Simulation summary

Compound; Case; Theory; WBI(Si–N_leaving); IAO partial charge of the central Si [e]; q_IAO(leaving N) [e]; Wiberg bond order (WBO) of the new silicon–oxygen bond
the second intermediate in the aqueous cleavage of the Si-N bond of Si(NH2)2F-NHSiH3 (a cluster model of silicon nitride) by NH2OH (by its O); "3 further explicit waters, etchant at 1 mol/L, associative path; at this point: adduct"; ωB97M-V/SMD//B3LYP-D4; 0.69; 1.79; -1.17; 0.52